DFT results

| Crystal | Space group | Functional | Magnetization M [μB per atom] |
|---|---|---|---|
| Mn3Co4Pb | P4/mmm | WC | 1.7 |